- BaCoO$_5$Sm$_2$ (#44): HSE (remark: 4f moments left out) magnetization M 0.00 μB/atom
- Li2Ti3O7 (P21/m): r2SCAN+rVV10 incompressibility 104 GPa
- HfNTi$_2$ (#12): r²SCAN mean atomic volume 15.1 Å³ per atom
- tetragonal Si$_2$W: r²SCAN energy width ΔE of the transparent range above the lowest plasmon resonance 0.47 eV, hyperbolic window width ΔE 0.00 eV, CIE 1976 a,b chroma 6, CIELAB L* 73.6, redness (a*) 0.00, b* (yellowness/blueness) -6
- CoIn$_8$Y$_2$ (#123): r²SCAN density 7.61 g/cm³, ΔE vs. competing phases -1 meV atom⁻¹, cohesive energy 3.31 eV atom⁻¹, DOS at E$_F$ 0.37 per eV per atom
- Mg4In3 (Immm): r²SCAN mean atomic volume 22.6 Å³ per atom
- β-O$_4$SiSr$_2$: HSE mean atomic volume 14.1 Å³ per atom
- Cu$_2$GeS$_2$Se$_2$Zn (#31), gap: HSE06, wavelength: 589, thickness: 500: r2SCAN with independent particles and HSE06's gap, at long wavelengths static refractive index in the independent-particle approximation 2.725, Δn(ω→0) in the IPA 0.047
- MnNi$_5$ (#123): r²SCAN mean atomic volume 11.0 Å³ per atom
- CdIn$_5$Mg$_2$ (#55): r²SCAN density 6.45 g/cm³, ΔE vs. competing phases 18 meV atom⁻¹, cohesive energy 2.13 eV atom⁻¹, DOS at E$_F$ 0.38 per eV per atom
- CdHgO$_2$ (#12): r²SCAN theoretical minimum direct energy gap 0.94 eV
- V3O2Te4 (C2/m), (20-1) surface: r²SCAN E$_{surf}$ 0.03 J/m^2
- HgSe$_3$Zn$_2$ (#9): strained cells' levels (r2SCAN, without spin-orbit coupling) electron deformation potential 5.5 eV
- Sb$_2$Sc$_3$Se (#164): r2SCAN+rVV10 density 5.40 g/cm³, ΔE vs. competing phases 22 meV atom⁻¹, cohesive energy 4.85 eV atom⁻¹, DOS at E$_F$ 0.32 per eV per atom
- LiRbS$_2$Zn(0 0 1) surface (#119): r2SCAN+rVV10 VBM depth below vacuum 2.76 eV
- chalcopyrite AlCuTe$_2$: r2SCANh (remark: without LO-TO splitting) highest optical phonon frequency at Γ 325 cm^-1